Simulation summary

hR24-tungsten triboride
functional: PET-OMAD-S (machine-learned potential)
remark: without LO-TO splitting
highest-frequency Γ mode without LO–TO splitting: 980 1/cm

ordered Mg₀.₃₇₅Zn₀.₆₂₅S₀.₈₇₅Se₀.₁₂₅ in P3m1
functional: PBEsol
elastic tensor component C13: 43.05 GPa
elastic tensor component C33: 120.7 GPa
elastic tensor component C44: 20.10 GPa
Poisson's ratio (Voigt–Reuss–Hill average): 0.334
polycrystalline longitudinal elastic wave velocity v_l: 5.377 km s⁻¹
transverse acoustic velocity v_T in polycrystalline form: 2.687 km s⁻¹

CrSbF₆ in R3̄, on the lattice of MoSbF6
functional: r²SCAN
remark: doubtful: two programs disagree under PBEsol
largest local spin magnetic moment μ_spin: 2.577 μ_B

AlB₃N₄ in P4̄m2, +2.4% biaxial strain in the (001) plane
functional: r²SCAN
elastic strain energy: 16.05 meV/atom
average in-plane stress (tensile positive): 15.42 GPa

NbZr₄TiN₆ in P4mm
functional: PBEsol
formation energy from the elements: -1.78 eV/atom

Sc2GaAl3 in R-3m
functional: r²SCAN
cell volume per atom: 17.7 A^3/atom

strontium hexafluorotitanate (SrTiF₆) in Fm3̄m
functional: HSE06+BSE
binding energy E_b of the lowest-energy direct exciton: 3.993 eV
photon energy of the first optically allowed exciton resonance: 4.374 eV
n_BSE(589 nm): 1.529

Rb₂YBiTe₄ in P2/m
functional: r²SCAN
cell volume per atom: 38.5 A^3/atom

defect chalcopyrite manganese gallium selenide
functional: vdW-DF2
formation energy from the elements: -0.57 eV/atom

Al₃BN₄ in P4̄3m, at 6 GPa
functional: r²SCAN
a-axis lattice constant: 4.159 Å
density: 3.411 g cm⁻³
mean NN distance: 1.724 Å
minimum distance from B to its nearest neighbors: 1.644 Å
longest B–neighbour distance in the first coordination sphere: 1.644 Å
volume strain ε_V: -2.373 %

LaScGa₂ in P4/mmm
functional: r²SCAN
cell volume per atom: 22.5 A^3/atom

Mg₅ZnS₂Te₄ in P3m1, +2.4% biaxial strain in the (0001) plane, other dimensions held
functional: TASK
calculated direct band gap: 3.255 eV